Calculated properties

Compound & Symmetry & System & Theory & Remark & Seebeck coefficient at 900 K (doping 1e+18 per cm³) [μV/K] & Seebeck coefficient at 900 K (doping 1e+19 per cm³) [μV/K] & Seebeck coefficient at 900 K (doping 1e+20 per cm³) [μV/K] & Seebeck coefficient at 900 K (doping 1e+21 per cm³) [μV/K] \\
\hline
CsBa2Nb3O10 & P4/mmm & holes & r2SCAN + spin-orbit coupling & - & 777 & 578 & 382 & 195 \\
lanthanum tantalate & Pbca & electrons & HSE06 + spin-orbit coupling & - & -639 & -440 & -242 & -62 \\
C14H16N14Zn & C2/m & holes & HSE06 + spin-orbit coupling & The holes are so heavy that they may hop rather than move in bands, which the calculation assumes & 785 & 587 & 388 & 186 \\
LaZnPO & P4/nmm & holes & r2SCAN + spin-orbit coupling & The undoped crystal's own electrons and holes change the coefficient by 10 μV/K or more up to 10¹⁸ per cm³ at 900 K, and the second set's often at heavier doping and lower temperature too. Those values hang on the gap, and on giving electrons and holes the same relaxation time. r2SCAN usually makes a gap too narrow. HSE06 gives these bands a gap of 1.40 eV & 483 & 493 & 300 & 118 \\